Computed values

r²SCAN+rVV10 predicts that monoclinic NaIn(SeO4)2 (C2/m, no. 12) has a shear modulus μ of 26 GPa and a Young's modulus of 65 GPa.
r²SCAN predicts that LiSb3O8 (C2/c) has a shear modulus μ of 81 GPa and a Young's modulus of 204 GPa.
r²SCAN+rVV10 gives cubic La3AsO (Pm-3m, no. 221) a shear modulus μ of 31 GPa and a Young's modulus of 84 GPa.
r²SCAN+rVV10 predicts that rhombohedral nickel sulfide (Ni3S8) (R-3, no. 148) has a shear modulus μ of 57 GPa and a Young's modulus of 138 GPa.
r²SCAN+rVV10 gives rhombohedral Ge2P2S6 (R-3, no. 148) a shear modulus μ of 8 GPa and a Young's modulus of 21 GPa.
r²SCAN predicts that hexagonal Mg2Ni (P6222, no. 180) has a shear modulus μ of 32 GPa and a Young's modulus of 84 GPa.
r²SCAN+rVV10 gives orthorhombic sodium gold antimonide (Na2AuSb) (Cmcm, no. 63) a shear modulus μ of 16 GPa and a Young's modulus of 41 GPa.
r²SCAN gives Ti2TaC2 (C2/c) a shear modulus μ of 136 GPa and a Young's modulus of 333 GPa.
r²SCAN predicts that KLiMgTe2 (P3m1) has a shear modulus μ of 15 GPa and a Young's modulus of 37 GPa.
r²SCAN+U predicts that monoclinic LiFeGe2O6 (C2/c, no. 15) has a shear modulus μ of 52 GPa and a Young's modulus of 132 GPa.
r²SCAN predicts that tetragonal sodium mercury tin sulfide (Na2HgSnS4) (I-4, no. 82) has a shear modulus μ of 8 GPa and a Young's modulus of 23 GPa.
r²SCAN predicts that Zn7Ta8MoO28 (P1) has a shear modulus μ of 52 GPa and a Young's modulus of 137 GPa.
r²SCAN predicts that rhombohedral intermetallic RbSr3Pt8 (R3m, no. 160) has a shear modulus μ of 53 GPa and a Young's modulus of 139 GPa.
r²SCAN+rVV10 gives orthorhombic intermetallic Cs2K5Au3 (Cmc21, no. 36) a shear modulus μ of 4 GPa and a Young's modulus of 10 GPa.
r²SCAN gives Sr2LuIrO6 (P21/c) a shear modulus μ of 66 GPa and a Young's modulus of 174 GPa.
r²SCAN+rVV10 predicts that AgHg2AlS4 (I-42m) has a shear modulus μ of 15 GPa and a Young's modulus of 42 GPa.
GGA-PBEsol gives tetragonal intermetallic Ni4Cu5 (I4/mmm, no. 139) a shear modulus μ of 74 GPa and a Young's modulus of 196 GPa.
GGA-PBEsol predicts that hexagonal titanium chromium carbide (TiCrC2) (P63/mmc, no. 194) has a shear modulus μ of 200 GPa and a Young's modulus of 494 GPa.
r²SCAN predicts that monoclinic RuAsSe (P21/c, no. 14) has a shear modulus μ of 102 GPa and a Young's modulus of 249 GPa.
r²SCAN+rVV10 gives tetragonal terbium bismuth telluride (Tb4Bi3Te) (I4/mmm, no. 139) a shear modulus μ of 39 GPa and a Young's modulus of 98 GPa.
r²SCAN gives Ti2In2N (R-3m) a shear modulus μ of 58 GPa and a Young's modulus of 148 GPa.
GGA-PBEsol gives trigonal Hf4Sn2CN (P-3m1, no. 164) a shear modulus μ of 91 GPa and a Young's modulus of 229 GPa.
r²SCAN predicts that monoclinic SrCa(CO3)2 (P21/m, no. 11) has a shear modulus μ of 34 GPa and a Young's modulus of 88 GPa.
r²SCAN gives monoclinic gallium niobium oxide (GaNb3O9) (C2/c, no. 15) a shear modulus μ of 17 GPa and a Young's modulus of 40 GPa.
r²SCAN gives rhombohedral intermetallic Ta3MnFe8 (R3m, no. 160) a shear modulus μ of 112 GPa and a Young's modulus of 281 GPa.
r²SCAN predicts that Ta4NbOs3 (Pmmm) has a shear modulus μ of 121 GPa and a Young's modulus of 317 GPa.
r²SCAN gives β-WB a shear modulus μ of 209 GPa and a Young's modulus of 525 GPa. As measured, it has a Young's modulus of 608 GPa (β, orthorhombic Bf CrB-type).
r²SCAN gives tetragonal strontium calcium molybdenum oxide (Sr23Ca8MoO32) (P4/mmm, no. 123) a shear modulus μ of 62 GPa and a Young's modulus of 155 GPa.
r²SCAN gives Ti4Co3Ni9 (P-6m2) a shear modulus μ of 101 GPa and a Young's modulus of 259 GPa.
r²SCAN gives triclinic FeGa8(BF3)(BF4)7 (P1, no. 1) a shear modulus μ of 4 GPa and a Young's modulus of 11 GPa.
r²SCAN predicts that Zn2GaO2N (Cmc21) has a shear modulus μ of 63 GPa and a Young's modulus of 167 GPa.
r²SCAN predicts that tetragonal ruthenium osmium zinc silicide (Ru3Os2ZnSi4) (P4/mmm, no. 123) has a shear modulus μ of 95 GPa and a Young's modulus of 254 GPa.